Calculated properties

Compound; Space group; System; Functional; Remark; Result
pristine Ru(0001); -; Si atom (bonded to H and 3 C) of intact adsorbed SiHMe3, adsorbed at a surface density of 0.99 × 10¹⁴ per cm²; PBEsol ΔSCF on r²SCAN+rVV10 geometries; "not checked against measurements; at best metastable, as a reacted form is lower"; core-level Si 2p3/2 binding-energy shift (relative to Si bonded to H and 3 C in gaseous SiHMe3, after adding the adsorbate-free surface's work function) -0.80 eV
Si(100)-(2×1) with H-Si-Si-H surface dimers; -; reaction Si-H* + SiH2(NEt2)2 → Si-SiH2(NEt2)* + HNEt2 (ligand exchange on a hydrogen-ended surface), in-plane supercell area 1.18 nm²; r²SCAN+rVV10; "not checked against measurements; a higher saddle may lie on the way; a lower path may exist; crowded by its periodic images; the by-product is still bonded; the saddle covers only part of the step; the saddle may be that of another motion"; reverse activation barrier measured from the adsorbed final state 0.26 eV
the aqueous equilibrium [In(H2O)6]³⁺ + NCS⁻ ⇌ [In(NCS)(H2O)5]²⁺ + H2O; -; ligand, in any protonation state: thiocyanate; PBE0-D3(BJ)/SMD//B3LYP-D4 with no outer waters; "the same calculation in ωB97M-V/SMD missed its lab check; the method's mean absolute error on like measurements is 8.8 log units"; decadic logarithm of the complexation constant at 25 °C 10.1
SiH₂Cl₂ adsorbed on a clean amorphous InGaZnO₄ surface; -; non-dissociative adsorption, θ = 0.86 nm⁻²; HSE06-D3//r²SCAN+rVV10; "not checked against measurements; one small patch, and a learned potential made the glass; at best metastable, as a reacted form is lower in r2SCAN+rVV10"; adsorption energy E_ads (negative = exothermic) -1.01 eV
gallium mononitride (GaN); -; molybdenum interstitial, overall spin moment 2 μB when the defect charge is +4, 3 μB when it is +3, metastable arrangement when it is +4; HSE06; -; "(4+/3+) level relative to the valence band maximum 0.36 eV; (4+/3+) level's depth below the conduction band minimum 2.85 eV"
LiNbO3-type lithium metatantalate; -; substitutional lanthanum impurity at the tantalum site, dopant-favourable growth limit, (Δμ_La, Δμ_Ta) = (-8.2, -8.51) eV with respect to the elements; r²SCAN with HSE06 band edges + a polaron self-interaction correction; "not converged with the cell's size; not checked against measurements"; defect formation energy at the valence band maximum (q = -1) 6.51 eV
amorphous phase of In-Ga-Zn-O with 5:1:6 cation stoichiometry; -; "Zn atom (bonded to 4 O; 2.63 Å from the defect) at interstitial H (charge +1; as a hydroxyl; nearest metals Zn at 2.3 Å, In at 2.4 Å, In at 2.5 Å, Zn at 2.6 Å and In at 3.0 Å)"; HSE06 on r²SCAN geometries; "such values missed their lab check; a learned potential made the glass"; C_Q (e²qQ/h) of ⁶⁷Zn 27.5 MHz
hafnium zirconate (HfZrO₄); Pc, No. 7; nitrogen interstitial, polar orthorhombic phase, Hf and Zr in alternate (001) planes, charge +3, C1 symmetry, local vibrational mode: the 2nd highest of 2; HSE06 at r²SCAN's lattice; "its lab check passed, but had no case like this; may lie within the host's longitudinal optical band"; harmonic wavenumber ν̃ 911 cm-1